Calculated properties

HSE06 predicts that (C_O + F) near the a-SiO2/a-InGaZnO4 interface (model 2) (6.6 Å into the amorphous InGaZnO4 from interface 1) (remark: one site in one model; shallow levels aren't counted; includes a wider rearrangement of the stack) has a preferred charge state for a Fermi level at the valence band top of amorphous InGaZnO4 of 5 e and a charge state of lowest formation energy at the conduction band minimum of amorphous InGaZnO4 of 3 e.
HISS predicts that Ga_Hf near the a-HfO2/a-InGaZnO4 interface (0.6 Å into the amorphous HfO2 from interface 2, at a site bonded to 8 O) (remark: one site in one model; shallow levels aren't counted) has a preferred charge state for a Fermi level at the valence band top of amorphous InGaZnO4 of 1 e and a charge state of lowest formation energy at the conduction band minimum of amorphous InGaZnO4 of -1 e.